Calculated properties

According to revPBE+D3(BJ), a neutral N vacancy defect (VN) (site 2 of 8) in GeSi$_{2}$N$_{4}$ in Pm (28-site supercell, all Δμ = 0 relative to the elemental phases) (remark: doubtful: it includes the strain energy of another functional's geometry) has an E$_{f}$ of 3.38 eV.
According to PBE, a neutral Cu vacancy in stannite Cu2HgSnSe4 in I-42m (32-atom cell, from the pure elements) has an E$_{f}$ of 0.46 eV.
At the rVV10 level, a neutral Ga vacancy defect (VGa) in AuSb$_{2}$GaTe$_{5}$ in P3m1 (36-site supercell, all Δμ = 0 relative to the elemental phases) shows an E$_{f}$ of 0.94 eV.
At the PBE+D3(BJ) level, neutral interstitial O (O$_{i}$) in MoNbS$_{2}$Se$_{2}$ in P3m1 (in-plane strain: -0.8% biaxial, plane: (0001), cell size: 24 atoms, μ$_{i}$ = μ$_{i}$(pure element)) shows an E$_{f}$ of -0.80 eV.
At the PET-OMat-S (machine-learned potential) level, neutral antisite As on the Ga sublattice (AsGa) (next to 3 As and 1 Sb) in Ga$_{3}$AsSb$_{2}$ in P3m1 (24-site supercell, all Δμ = 0 relative to the elemental phases) shows an E$_{f}$ of 1.35 eV.
At the PBEsol level, neutral interstitial N (N$_{i}$) in rock salt ZrC (C-rich case, periodic cell with 32 atoms) shows an E$_{f}$ of 2.84 eV.
According to r2SCAN, neutral antisite Al on the Rh sublattice (AlRh) in Al$_{2}$CoRh in P4/mmm (32-site supercell, all Δμ = 0 relative to the elemental phases) has an E$_{f}$ of 2.38 eV.
At the PBE level, a neutral Sc vacancy defect (VSc) in ordered Sc$_{0.5}$Al$_{0.5}$N in R-3m (28-site supercell, all Δμ = 0 relative to the elemental phases) shows an E$_{f}$ of 8.23 eV.
According to r2SCAN, neutral antisite Os on the Se sublattice (OsSe) in pyrite-type OsSe$_{2}$ (Os-rich case, periodic cell with 24 atoms) has an E$_{f}$ of 3.25 eV.
At the PBE level, a neutral S vacancy (next to 2 Sn) in SrSnS3 in Pnma (40-atom cell, from the pure elements) (remark: doubtful: it includes the strain energy of another functional's geometry) shows an E$_{f}$ of 1.42 eV.
At the PET-OMat-S (machine-learned potential) level, neutral antisite Te on the Mo sublattice (Te$_{Mo}$) in VMoS$_{2}$Te$_{2}$ in P3m1 (24-site supercell, all Δμ = 0 relative to the elemental phases) (remark: doubtful: it includes the strain energy of another functional's geometry) shows an E$_{f}$ of 4.57 eV.
According to PET-OMat-S (machine-learned potential), a neutral Mg vacancy defect (VMg) (next to 6 Br) in FeMg$_{2}$ClBr$_{5}$ in P3m1 (36-site supercell, all Δμ = 0 relative to the elemental phases) (remark: doubtful: it includes the strain energy of another functional's geometry) has an E$_{f}$ of 5.62 eV.
According to PBEsol, neutral antisite Ti on the W sublattice (TiW) in TiWO$_{4}$ in Pnc2 (24-site supercell, all Δμ = 0 relative to the elemental phases) has an E$_{f}$ of -4.00 eV.
According to PBEsol, a neutral Al vacancy defect (VAl) in Al$_{2}$GaIn$_{3}$Sb$_{6}$ in P-4m2 (24-site supercell, all Δμ = 0 relative to the elemental phases) has an E$_{f}$ of 2.17 eV.
According to PBE, a neutral Si vacancy in Ta3NbSi4C8 in I-4m2 (32-atom cell, from the pure elements) (remark: doubtful: it includes the strain energy of another functional's geometry) has an E$_{f}$ of 1.87 eV.
At the SevenNet-0 (machine-learned potential) level, the neutral O self-interstitial (O$_{i}$) in ordered Sn$_{0.5}$Si$_{0.5}$O$_{2}$ in Cmmm (24-site supercell, all Δμ = 0 relative to the elemental phases) shows an E$_{f}$ of 1.57 eV.
At the r2SCAN level, a neutral N vacancy defect (VN) (site 6 of 7) in ZrHf$_{7}$CN$_{7}$ in P1 (32-site supercell, all Δμ = 0 relative to the elemental phases) (remark: doubtful: it includes the strain energy of another functional's geometry) shows an E$_{f}$ of 3.46 eV.
According to PBEsol, a neutral Ta-on-Zr antisite in ZrTaC2 in P4/mmm (32-atom cell, from the pure elements) has an E$_{f}$ of 0.46 eV.
According to PET-OMat-S (machine-learned potential), a neutral N vacancy defect (VN) (next to 3 Ge) in Zr$_{3}$Ge$_{3}$N$_{8}$ in R3 (28-site supercell, all Δμ = 0 relative to the elemental phases) has an E$_{f}$ of 1.88 eV.
At the LDA level, a neutral W-on-Ta antisite in TaWS4 in P-6m2 (24-atom cell, from the pure elements) (remark: doubtful: it includes the strain energy of another functional's geometry) shows an E$_{f}$ of 0.65 eV.
At the PBE+D3(BJ) level, a neutral Na vacancy defect (VNa) in Ag$_{2}$Na in Fd-3m (Ag-rich case, periodic cell with 24 atoms) (remark: doubtful: it includes the strain energy of another functional's geometry) shows an E$_{f}$ of 1.50 eV.
At the r2SCAN+rVV10 level, a neutral F vacancy defect (VF) in Be$_{2}$KBO$_{3}$F$_{2}$ in R32 (36-site supercell, all Δμ = 0 relative to the elemental phases) (remark: doubtful: it includes the strain energy of another functional's geometry) shows an E$_{f}$ of 7.06 eV.
At the WC level, neutral antisite In on the Mg sublattice (InMg) in ordered MgIn$_{1.5}$Al$_{0.5}$O$_{4}$ in R-3m (28-site supercell, all Δμ = 0 relative to the elemental phases) (remark: doubtful: it includes the strain energy of another functional's geometry) shows an E$_{f}$ of 3.70 eV.
According to PBE, a neutral C vacancy defect (VC) (site 2 of 6) in NbSi$_{5}$C$_{6}$ in P3m1 (48-site supercell, all Δμ = 0 relative to the elemental phases) has an E$_{f}$ of 3.08 eV.
According to PBE, neutral antisite Se on the Ge sublattice (SeGe) (next to 1 S and 2 Se) in a sheet of ordered GeS$_{0.5}$Se$_{0.5}$ (32-site supercell, all Δμ = 0 relative to the elemental phases) (remark: doubtful) has an E$_{f}$ of 1.53 eV.
At the PBE+D3(BJ) level, a neutral S vacancy defect (VS) in BiCuSCl$_{2}$ in Cmcm (30-site supercell, all Δμ = 0 relative to the elemental phases) shows an E$_{f}$ of 2.83 eV.
At the PBE level, a neutral In vacancy defect (VIn) in SnInLiO$_{4}$ in Pmc2$_{1}$ (28-site supercell, all Δμ = 0 relative to the elemental phases) shows an E$_{f}$ of 8.37 eV.
At the LDA level, a neutral Mo interstitial in WMoTe4 in P-6m2 (24-atom cell, from the pure elements) (remark: doubtful: it includes the strain energy of another functional's geometry) shows an E$_{f}$ of 2.42 eV.
According to MACE-MPA-0 (machine-learned potential), a neutral P vacancy defect (VP) in AlGaNP in R3m (28-site supercell, all Δμ = 0 relative to the elemental phases) has an E$_{f}$ of 1.89 eV.
According to r2SCAN+rVV10, a neutral Ge vacancy (site 5 of 8) in Ge8S2Se3Te3 in Pm (32-atom cell, from the pure elements) (remark: doubtful: it includes the strain energy of another functional's geometry) has an E$_{f}$ of 1.44 eV.
At the MACE-MPA-0 (machine-learned potential) level, a neutral C vacancy in Ti2C in Fd-3m (24-atom cell, C-rich) shows an E$_{f}$ of 2.61 eV.
At the PBEsol level, a neutral P vacancy in cristobalite-type BPO4 in I-4 (30-atom cell, from the pure elements) (remark: doubtful) shows an E$_{f}$ of 16.39 eV.